At the PET-OMat-S (machine-learned potential) level, AuCu3-type ScIn₃(1 1 1) surface (space group Pm3̄m, cubic) (10.3 Å film) shows an E_surf of 0.51 J/m².

At the DFT-r2SCAN level, cubic intermetallic CoTi(1 1 0) surface (space group Pm3̄m, cubic) (6.2 Å film) (remark: doubtful: it includes the strain energy of another functional's geometry) shows an E_surf of 1.85 J/m².

According to LAK, rock-salt AlN(1 1 0) surface (21.5 Å film) (remark: doubtful: it includes the strain energy of another functional's geometry) has an E_surf of 3.43 J/m².

According to DFT-PBEsol, the (001) surface of C54 TiSi2 (space group Fddd) (8.5 Å film) has an E_surf of 2.16 J/m².

At the DFT-PBE level, tetragonal intermetallic TiTaRu₂(1 1 0) surface (space group P4/mmm, tetragonal) (4.3 Å film) (remark: doubtful: it includes the strain energy of another functional's geometry) shows an E_surf of 2.17 J/m².

At the DFT (LDA) level, monoclinic intermetallic Nb₂Mo₃(1 0 0) surface (space group C2/m, monoclinic) (19.4 Å film) (remark: doubtful: it includes the strain energy of another functional's geometry) shows an E_surf of 3.25 J/m².

According to optB86b-vdW, a (101̄0) slab of hexagonal ZrN (zirconium nitride) (space group P6₃/mmc, hexagonal) (10.9 Å film) (remark: doubtful: it includes the strain energy of another functional's geometry) has an E_surf of 2.49 J/m².

At the WC level, tetragonal intermetallic RuAl₂(1 1 0) surface (space group I4/mmm, tetragonal) (13.3 Å film) (remark: doubtful: it includes the strain energy of another functional's geometry) shows an E_surf of 1.93 J/m².